Computed values

compound; symmetry; system; functional; remark; result
anatase polymorph of TiO2 with 2 Zn and 4 Ta incorporated substitutionally at Ti sites for every 12 formula units; -; lowest arrangement found, stress-free, space group P-1; r2SCAN+rVV10; not checked against measurements; Δr_max(O) from the ideal site 0.17 Å
single Ga_Si defect 1.5 Å beneath the Si-terminated CoSi2(111) surface; -; -; r2SCAN+rVV10 on rescaled rev-vdW-DF2 geometries; "the same calculation in rev-vdW-DF2 missed its lab check on pure metals; the thin clean slab is slightly more stable with its upper planes slid"; "formation energy of substitutional Ga at the Si site relative to GaH3(g) − 3/2 H2(g) and Si(s) -0.75 eV; segregation energy ΔE_seg referenced to a like site 6.1 Å beneath the surface (negative values favour this site) 0.07 eV"
gas-phase reaction SiF3(NH2) → SiF2(NH2) + F; -; -; PBE0-D3(BJ); -; "bond dissociation enthalpy at 298 K 655.0 kJ/mol; reaction entropy at a temperature of 298 K and a pressure of 1 bar 142 J/(mol K)"
polar Pca2₁ phase of Hf0.5Zr0.5O2 with 6.25 cat.% Dy and compensating vacancies on 1.56% of O sites; -; stress-free, one quasi-random Hf15Zr15Dy2O63 cell; r2SCAN+rVV10; -; "average clamped static dielectric constant 22.9; low-frequency dielectric constant along [100], the long axis, at constant strain 19.9; κ along b (static, fixed strain) 24.1; polar-axis (c) static dielectric constant, strain-clamped 24.7"
two-atom system of uncharged Ge and Cd in free space; -; lowest electronic state found; scalar-relativistic r2SCAN; -; "energy difference ΔE between the second-lowest and lowest electronic configurations found at a separation of 0.3 Å 0.26 eV; energy difference ΔE between the second-lowest and lowest electronic configurations found at a separation of 0.4 Å 0.12 eV; energy difference ΔE between the second-lowest and lowest electronic configurations found at a separation of 0.9 Å 0.83 eV; energy difference ΔE between the second-lowest and lowest electronic configurations found at a separation of 1 Å 0.61 eV; energy difference ΔE between the second-lowest and lowest electronic configurations found at a separation of 1.1 Å 0.12 eV; energy difference ΔE between the second-lowest and lowest electronic configurations found at a separation of 1.2 Å 0.57 eV"
gas-phase reaction Zn(NEtMe)2 → Zn(NHMe)(NEtMe) + C2H4; -; -; r2SCAN-D4//PBE0-D3(BJ); not checked against measurements; reaction enthalpy at 298 K 90.2 kJ/mol
gaseous Fe(dmp)2; -; dmp: 3-dimethylaminopropyl; PBE0-D3(BJ); a ground state's spin is unsure; ΔE_T–Q (E_triplet − E_quintet) 34.1 kJ/mol
the gas-phase reaction OCHCHCO → CHCHO + CO; -; -; r2SCAN+rVV10//PBE0-D3(BJ); "not checked against measurements; a species has a lower, rearranged form"; reaction enthalpy at 298 K 335.8 kJ/mol
wurtzite AlN doped with 8.33% In on the cation sites; -; (0001) film at 0% biaxial strain, one quasi-random Al44In4N48 cell, single domain; r2SCAN+rVV10; this method missed its lab check; out-of-plane d33,f of a substrate-clamped film 3.88 pm/V
CO2 on unpassivated, bare Co(0001); -; coverage 1.19 per nm², intact; r2SCAN+rVV10; -; "nearest nonbonded approach of adsorbate O to surface Co 3.14 Å; largest C-O bond length change, adsorbed minus free molecule 0.002 Å"
gallium(III) arsenide (GaAs); F-43m; Ga vacancy at the As-core 30° Shockley partial, Burgers vector 1/6⟨112⟩, line along ⟨110⟩, glide plane (111), core structure: glide set, with its core atoms paired along the line, one defect per 16.0 Å of line; HSE06 on r2SCAN geometries; "the same calculation in r2SCAN missed its lab check in Si; includes the potential of a charged line, which depends on the cell"; "E_b to the dislocation (q = -2, E_b > 0 attractive) 1.21 eV; E_b to the dislocation (q = +1, E_b > 0 attractive) 1.21 eV; E_b to the dislocation (q = -1, E_b > 0 attractive) 1.34 eV; E_b to the dislocation (q = -3, E_b > 0 attractive) 1.11 eV"
silicon (100) surface in the 2×1 reconstruction with one hydrogen atom bonded to each dimer atom; -; "C atom (in C9H24HfN3; bonded to 2 H, N and C; one of 3 alike) of the adsorbed product of the step Si-H* + Hf(NEtMe)4 → Si-Hf(NEtMe)3* + HNEtMe, coverage 0.85 per nm²"; PBEsol ΔSCF on r2SCAN+rVV10 geometries; "not checked against measurements; the product may have lower forms"; C 1s core-level shift with respect to C bound to 2 H, N and C in gaseous TEMAH -0.05 eV
gas-phase dissociative electron attachment e⁻ + SnH2(OMe2) → SnH(OMe2) + H⁻; -; -; CCSD(T)//ωB97X-D3(BJ); not checked against measurements; thermodynamic threshold (T = 0 K) 2.04 eV
V_O-2H complex in a-GaZnO with Ga:Zn = 1:2; -; -; HISS; "a learned potential made the glass; not checked against measurements"; "σ(ΔE) over sites per H for vacancy filling from H2(g), q_empty = 0, q_filled = 0, E_F = E_CBM 0.28 eV; σ(ΔE) over sites per H for vacancy filling from H2(g), q_empty = +2, q_filled = 0, E_F = E_CBM 0.40 eV"
gaseous SiHCl2⁻; -; singlet, anion of: dichlorosilyl radical; ωB97X-D3(BJ); -; "Si–H distance 1.529 Å; r(Si-Cl) (center to ligand) 2.212 Å; Cl-Si-Cl bond angle 99 degrees; Cl–Si–H angle 93 degrees"
polar Pca2₁ phase of ZrO2 with 3.12 cat.% Sr and compensating vacancies on 1.56% of O sites; -; (001) film at -2% biaxial strain, one quasi-random Zr31SrO63 cell, single domain, axis 1 the long one and 3 along the polarization as counted from fluorite; GGA-PBEsol; not checked against measurements; "elastic constant C44 82 GPa; elastic constant C55 86 GPa; elastic constant C66 123 GPa"
otherwise H-covered Si(001) with a (2×1) reconstruction; -; "reaction SiHCl3(g) → SiHCl2* + Cl* (dissociative adsorption; SiHCl2 goes to the Sn atom and Cl to the Si atom) at the two atoms of one dimer (bare Si and bare Sn), 2.36 nm² cell"; transition-state theory on RPBE//r2SCAN+rVV10; r2SCAN+rVV10 missed its lab check on barriers; "lg(r/s⁻¹) per free surface site, gas → TS, 1 Torr, 400 °C -4.9; lg(r/s⁻¹) per free surface site, gas → TS, 1 Torr, 600 °C -3.4; lg(r/s⁻¹) per free surface site, gas → TS, 1 Torr, 800 °C -2.5; lg(r/s⁻¹) per free surface site, gas → TS, 1 Torr, 1000 °C -1.9"
amorphous gallium zinc oxide with an atomic Ga:Zn ratio of 5:1; -; "Ga atom (bonded to 5 O and 1 H; to 4 O without the defect; 1.81 Å from the defect) at interstitial H (charge -1; as H on metal; nearest metals Ga at 1.5 Å, Ga at 1.8 Å, Ga at 3.0 Å, Ga at 3.1 Å and Ga at 3.2 Å)"; r²SCAN; "not checked against measurements; a learned potential made the glass; usually not the lowest form at this charge; without the cell's charged background, about 0.2 eV higher per unit of positive charge; with the core hole its sign may differ"; "ΔE_B(Ga 1s, initial state) with respect to the pristine-film Ga average -0.20 eV; defect-induced initial-state shift in the Ga 1s binding energy of the same atom -0.33 eV"
ditantalum nitride (Ta2N); P-31m; fluorine trapped by the tantalum vacancy; r2SCAN+rVV10 on rescaled r2SCAN geometries; not checked against measurements; "log₁₀(N_vac/N_host) for a trapped F fraction of 0.5 at T = 100 °C -35.3; log₁₀(N_vac/N_host) for a trapped F fraction of 0.5 at T = 400 °C -19.8; log₁₀(N_vac/N_host) for a trapped F fraction of 0.5 at T = 800 °C -12.6"
dissociation of adsorbed CH3CH2OH into adsorbed CH3CHOH and H on Rh(111); -; -; optB88-vdW//rev-vdW-DF2; not checked against measurements; ΔE_rxn (species adsorbed separately) -0.05 eV
reaction (Cp)* → CHCHCHCHCH* on Ni/Si-terminated NiSi(010) (axes b < a < c); -; -; rev-vdW-DF2; the barrier may be too low, as DFT didn't follow the whole path; "C···C distance in the TS, breaking bond 2.10 Å; absolute value of the transition-state imaginary frequency, frozen slab 254 cm^-1; q_Bader(ads) at the TS -1.98 e; ZPE(TS) − ZPE(reactant state) -0.07 eV"
gas-phase electron-impact dissociative ionization SiF2Br + e⁻ → F⁺ + SiFBr + 2e⁻; -; -; ωB97M-V//ωB97X-D3(BJ); not checked against measurements; thermodynamic threshold (T = 0 K) 21.85 eV
R3m phase of InGaZnO4 with titanium impurities occupying 6.25% of the indium lattice sites (7.7×10²⁰ per cm³); -; crystal with Ga and Zn in separate layers, periodic array of neutral dopants, at the undoped r2SCAN lattice, no spin-orbit coupling; TASK on r2SCAN geometries; not checked against measurements; calculated host bandgap before doping 2.672 eV
the gas-phase reaction Al(CH3)F2 → AlF2 + CH3; -; -; r2SCAN+rVV10//PBE0-D3(BJ); not checked against measurements; reaction enthalpy at 298 K 329.4 kJ/mol